First-principles data

Formula & Space group & Case & Functional & Remark & Result \\
\hline
MgZn7Se8 & F-43m & Na on Mg's site, an ordered alloy, with the pure elements as reservoirs & rev-vdW-DF2 with HSE06 band edges & not checked against measurements & formation energy with Fermi level in mid gap 1.68 eV; most stable charge with Fermi level in mid gap -1 e \\
beta-Ga2O3 & - & N_O-Ga_i associate, charge +1, spin 1/2, on the O site with 3 Ga at a mean 1.87 Å, about Cs symmetry, nucleus: O with 3 Ga at 1.81 to 1.94 Å, 4.41 Å from the atom with the most spin, mean of 4 alike & r²SCAN on HSE06 geometries & this charge is never the stable one & quadrupole coupling eQVzz/h of ¹⁷O 5.14 MHz; net spin on the atom (in its Voronoi cell) 0.003 electrons \\
monoclinic HfO2 & P21/c & Ca on Hf's site next to interstitial H, charge -1, atom: O with 3 Hf at 2.09 to 2.20 Å and 1 Ca at 2.29 Å, 2.3 Å from the defect & PBEsol ΔSCF on r²SCAN geometries & such values missed their lab check & core-level O 1s binding-energy shift (relative to the same site in the perfect crystal) -0.62 eV; core-level O 1s binding-energy shift (relative to the mean over O's sites in the perfect crystal) -0.39 eV \\
monoclinic ZrO2(001) hydroxylated with 7.5 bridging OH/nm² & - & recoil ejection of H from the surface, hydrogen at the very top of the slab, attached through 1 H–O bond, recoiling perpendicularly outward, 0 K, 1.07 nm² cell & PBEsol on r²SCAN geometries & not checked against measurements & frozen-atom removal energy (to take neutral H far away with every atom frozen) 5.33 eV \\
IrAl & Pm-3m & Fe on Al's site & PBEsol on r²SCAN geometries & not checked against measurements & solution energy (against bulk Fe and bulk Al) 1.90 eV \\
Pt(111) with adsorbed POF3 & - & - & rev-vdW-DF2 & this method missed its lab check on binding energies & harmonic free energy of adsorption at 10 Pa (200 °C) 0.83 eV; harmonic free energy of adsorption at 10 Pa (300 °C) 1.05 eV; harmonic free energy of adsorption at 10 Pa (400 °C) 1.27 eV \\
amorphous InGaZnO4 surface with 6.9 OH groups per nm² & - & loss peak (mostly the O-H stretch of OH bonded to two Zn) in the infrared difference spectrum (after less before, reacting groups only, field normal to the surface, 20 cm-1 line width) of the step O-H* + MoO2Cl2 → O-MoO2Cl* + HCl, cell covering 1.2 square nanometres & r²SCAN+rVV10 & not checked against measurements; one small patch, and a learned potential made the glass; the product may have lower forms & infrared intensity lost (per cell, as that of one line of the same height) 22 km/mol \\
Al3 As4 In1 & P-43m & point defect Cd_Al, ordered compound, μi set to the pure elements & rev-vdW-DF2 with HSE06 band edges & not checked against measurements & formation energy with Fermi level in mid gap 1.12 eV; most stable charge with Fermi level in mid gap -1 e \\
Si & Fd-3m & V interstitial at the 90° Shockley partial dislocation, Burgers vector 1/6⟨112⟩, line along ⟨110⟩, glide plane (111), core structure: glide set, with the single-period reconstruction, one defect per 15.4 Å of line & HSE06 on r²SCAN geometries & not checked against measurements & most stable charge state (at the core, Fermi level at mid-gap) 1 e; most stable charge state (in the bulk, Fermi level at mid-gap) 1 e; transition level above the bulk valence band (+2/+1, at the core) 0.44 eV; transition level above the bulk valence band (+1/0, at the core) 0.60 eV; transition level above the bulk valence band (+2/+1, in the bulk) 0.44 eV; transition level above the bulk valence band (+1/0, in the bulk) 1.00 eV \\
hafnon (HfSiO4) & - & diffusion of interstitial K, path: the lowest for long-range travel along one line, charge +1 & DFT-PBEsol & not checked against measurements & migration barrier 0.03 eV; migration volume (positive if pressure raises the barrier) 0.6 Å³; slope of the migration barrier with tensile biaxial strain in the (001) plane -19 meV/%; slope of the migration barrier with tensile strain under uniaxial stress along [100] (minimum over orientations) -13 meV/%; slope of the migration barrier with tensile strain under uniaxial stress along [100] (maximum over orientations) -5 meV/% \\
Ni adatom at a close-packed Au(100) step & - & - & r²SCAN+rVV10 & - & distance to the nearest Au atom (at the step's foot) 2.51 Å; Bader charge (at the step's foot) 0.44 e; magnitude of its Hirshfeld spin moment (at the step's foot) 1.06 μB \\
Zn-doped AlAs (F-43m, 6.25% of Al sites substituted, 1.4×10²¹ cm⁻³) & - & periodic charge-neutral doping, pristine r2SCAN lattice constants, SOC not included & DFT-r2SCAN & not checked against measurements & shift of the valence band edge on doping (aligned at the host's cores) 0.171 eV; spectral weight kept by the valence band edge 92 %; share of the valence band edge on Zn 4.5 %; shift of the conduction band edge on doping (aligned at the host's cores) 0.121 eV; spectral weight kept by the conduction band edge 99 %; share of the conduction band edge on Zn 2.7 % \\
diffusion of the N self-interstitial along the Σ5 (310)[001] symmetric tilt grain boundary in rock-salt TiN & - & - & DFT-PBEsol & not checked against measurements & segregation energy from the same defect in bulk TiN (negative if bound) -3.73 eV \\
reaction Rh(MeCp)(chd)(g) + 3 N2H4(g) → Rh(s) + C6H6(g) + 6 HCN(g) + 15/2 H2(g) & - & chd: 1,3-cyclohexadiene & ωB97M-V with measured sublimation enthalpies & this method missed its lab check & reaction enthalpy at 298 K 4.38 eV \\
In-Ga-O in the amorphous phase (In:Ga at. ratio 1:2) & - & O atom (bonded to 2 In and 2 Ga; 3.35 Å from the defect) at an O vacancy (charge +2; the missing O was bonded to 1 In and 2 Ga; nearest metals Ga at 2.1 Å, In at 2.1 Å, Ga at 2.2 Å, Ga at 2.6 Å and Ga at 3.4 Å) & DFT-r2SCAN & not checked against measurements; a learned potential made the glass; without the cell's charged background, about 0.2 eV higher per unit of positive charge; with the core hole its sign may differ & initial-state O 1s binding-energy shift (relative to its element's mean in the defect-free film) 0.29 eV; initial-state O 1s binding-energy shift (relative to the same atom without the defect) -0.13 eV \\
non-crystalline In–Ga–Zn oxide with [In]:[Ga]:[Zn] = 1:4:1 & - & O atom (neighbours Ga at 1.77 Å (which has 4 O), Zn at 1.89 Å (3 O), Zn at 1.97 Å (4 O); 2.94 Å from the defect) at an O vacancy (charge +2; the missing O was bonded to 3 Ga; nearest metals Ga at 2.3 Å, Ga at 2.3 Å, Ga at 2.9 Å, Zn at 3.0 Å and Ga at 3.0 Å), broadened by 1 eV, energy scale aligned to the experimental peak of ZnO & r²SCAN with a full core hole & such values missed their lab check; a learned potential made the glass; includes a lasting rearrangement of the glass & onset of the O K-edge absorption (where the cross-section reaches 0.25 Mb) 532.07 eV; centroid of the O K-edge absorption (over 528 to 548 eV) 538.62 eV; peak energy of the O K-edge absorption (1st of 3 peaks) 534.7 eV; peak energy of the O K-edge absorption (2nd of 3 peaks) 537.3 eV; peak energy of the O K-edge absorption (3rd of 3 peaks) 543.4 eV \\